Simulation summary

Within EAM (force field), PtNi<sub>5</sub>Al<sub>2</sub> (R-3m, no. 166) is found to have a lowest zone-center optical phonon frequency (negative if imaginary) of 81.23 cm⁻¹.

R8 Si (R-3, no. 148) (-1% uniaxial deformation along [0001]) was studied in SCC-DFTB (tight binding), where its lowest zone-center optical phonon frequency (negative if imaginary) equals 134.2 cm⁻¹.

Within PET-OMat-S (machine-learned potential), MnFeF<sub>4</sub> (Cmmm, no. 65) is found to have a lowest zone-center optical phonon frequency (negative if imaginary) of 37.59 cm⁻¹.

Within SevenNet-0 (machine-learned potential), Ta<sub>2</sub>NbN<sub>3</sub> (P3, no. 143) is found to have a lowest zone-center optical phonon frequency (negative if imaginary) of 90.52 cm⁻¹.

Al<sub>5</sub>P<sub>3</sub>As<sub>2</sub> (I-4m2, no. 119) was studied in GFN1-xTB (tight binding), where its lowest zone-center optical phonon frequency (negative if imaginary) equals 63.73 cm⁻¹.

TiSi<sub>3</sub>O<sub>8</sub> (C2/m, no. 12) was studied in DFT (PBE), where its lowest zone-center optical phonon frequency (negative if imaginary) equals 125.6 cm⁻¹, its ⟨ε<sub>∞</sub>⟩ equals 4.587 and its orientationally averaged refractive index in the long-wavelength limit equals 2.142.

Within PET-MAD-S 1.6+D3(BJ) (machine-learned potential), 1T-HfSe<sub>2</sub> (-1.6% uniaxial deformation along [11-20]) is found to have a lowest zone-center optical phonon frequency (negative if imaginary) of 111.7 cm⁻¹.

Within GFN1-xTB (tight binding), Mo<sub>2</sub>S<sub>3</sub>Se (P3m1, no. 156) (+3% strain along [1-100], no Poisson relaxation) (remark: doubtful: it relaxed to a cell whose proportions differ from the given one's by over 8%) is found to have a lowest zone-center optical phonon frequency (negative if imaginary) of 17.69 cm⁻¹.

Rb<sub>2</sub>PdBr<sub>4</sub> (P4/mmm, no. 123) was studied in DFT (PBEsol), where its lowest zone-center optical phonon frequency (negative if imaginary) equals 55.16 cm⁻¹, its ⟨ε<sub>∞</sub>⟩ equals 3.067 and its orientationally averaged refractive index in the long-wavelength limit equals 1.751.

Cd<sub>2</sub>SeTe (P-4m2, no. 115) (under biaxial strain of +3% in the (001) plane) was studied in WC, where its lowest zone-center optical phonon frequency (negative if imaginary) equals 38.66 cm⁻¹.

Within DFT (PBE), hexagonal K<sub>2</sub>CO<sub>3</sub> (-3% uniaxial deformation along [0001]) is found to have a lowest zone-center optical phonon frequency (negative if imaginary) of 44.76 cm⁻¹, a ⟨ε<sub>∞</sub>⟩ of 2.284, an orientationally averaged refractive index in the long-wavelength limit of 1.511 and a n<sub>e</sub> − n<sub>o</sub> of -0.140. In experiments on unstrained K2CO3 (monoclinic, P21/c), the refractive index is 1.531 (at 589 nm).

Within MACE-MPA-0 (machine-learned potential), PtRuGeSi (Pmc2<sub>1</sub>, no. 26) is found to have a lowest zone-center optical phonon frequency (negative if imaginary) of 72.05 cm⁻¹.

Within r²SCAN+rVV10, Li<sub>2</sub>ZrWO<sub>6</sub> (P4/m, no. 83) is found to have a lowest zone-center optical phonon frequency (negative if imaginary) of -261.2 cm⁻¹.

Within DFT (PBEsol), Cd<sub>2</sub>STe (P6<sub>3</sub>mc, no. 186) is found to have a lowest zone-center optical phonon frequency (negative if imaginary) of 20.89 cm⁻¹.

Within PET-OMat-S (machine-learned potential), Sb<sub>2</sub>RuFeO<sub>6</sub> (R3, no. 146) is found to have a lowest zone-center optical phonon frequency (negative if imaginary) of 79.68 cm⁻¹.

Within PET-OMAD-S (machine-learned potential), TaNbN<sub>2</sub> (P-3m1, no. 164) is found to have a lowest zone-center optical phonon frequency (negative if imaginary) of 104.3 cm⁻¹.

Ti<sub>2</sub>CN (P-3m1, no. 164) was studied in r2SCAN meta-GGA, where its lowest zone-center optical phonon frequency (negative if imaginary) equals 244.5 cm⁻¹.

Within DFT (PBEsol), Al<sub>4</sub>SbAs<sub>3</sub> (Pmm2, no. 25) is found to have a lowest zone-center optical phonon frequency (negative if imaginary) of 64.95 cm⁻¹.

Within GFN1-xTB (tight binding), zinc-blende SiGe (F-43m) (-2.25% biaxial strain in the (001) plane) is found to have a lowest zone-center optical phonon frequency (negative if imaginary) of 344.7 cm⁻¹.

Within DFT (PBEsol), AlGaB<sub>2</sub>N<sub>4</sub> (Amm2, no. 38) (+1% uniaxial deformation along [001]) is found to have a lowest zone-center optical phonon frequency (negative if imaginary) of 194.4 cm⁻¹, a ⟨ε<sub>∞</sub>⟩ of 5.187 and an orientationally averaged refractive index in the long-wavelength limit of 2.277.

Within DFT (PBE), KNbO3 (Pm-3m) is found to have a lowest zone-center optical phonon frequency (negative if imaginary) of -231.8 cm⁻¹.

Within DFT (PBEsol), TiSi (Cmmm) (-1.2% uniaxial strain along [001]) is found to have a lowest zone-center optical phonon frequency (negative if imaginary) of 147.3 cm⁻¹.

Within PET-OMAD-S+D3(BJ) (machine-learned potential), In<sub>2</sub>SeS (R3m, no. 160) is found to have a lowest zone-center optical phonon frequency (negative if imaginary) of 54.60 cm⁻¹.

Within DFT (PBE), CuAu-type InGaP<sub>2</sub> (under biaxial strain of -2% in the (001) plane) is found to have a lowest zone-center optical phonon frequency (negative if imaginary) of 78.98 cm⁻¹.

Within r2SCAN meta-GGA, Li<sub>2</sub>PdO<sub>2</sub> (Immm, no. 71) (using the Li<sub>2</sub>CuO<sub>2</sub> cell parameters) is found to have a lowest zone-center optical phonon frequency (negative if imaginary) of 234.7 cm⁻¹.

CaMg<sub>2</sub>N<sub>2</sub> (P-3m1, no. 164) was studied in SevenNet-l3i5 (machine-learned potential), where its lowest zone-center optical phonon frequency (negative if imaginary) equals 187.9 cm⁻¹.

Within PET-OMat-S (machine-learned potential), VWN<sub>2</sub> (P-3m1, no. 164) (using the CrWN<sub>2</sub> cell parameters) is found to have a lowest zone-center optical phonon frequency (negative if imaginary) of 180.2 cm⁻¹.

InGaSe<sub>2</sub> (R3m, no. 160) (under biaxial strain of +2% in the (0001) plane) was studied in PBE+D3(BJ), where its lowest zone-center optical phonon frequency (negative if imaginary) equals 46.28 cm⁻¹.

Within DFT-LDA, Ga2Al3As5 (R3m) is found to have a lowest zone-center optical phonon frequency (negative if imaginary) of 47.37 cm⁻¹.

Within DFT (PBEsol), AgAsO<sub>2</sub> (P4mm, no. 99) (under 1.5 GPa pressure) is found to have a lowest zone-center optical phonon frequency (negative if imaginary) of -88.31 cm⁻¹.

Within DFT (PBE), Ga<sub>4</sub>C (Pm-3m, no. 221) is found to have a lowest zone-center optical phonon frequency (negative if imaginary) of -150.9 cm⁻¹.

wurtzite CdTe (biaxially strained by +1.6% in the (0001) plane, cell otherwise fixed) was studied in Stillinger-Weber (force field), where its lowest zone-center optical phonon frequency (negative if imaginary) equals 47.36 cm⁻¹.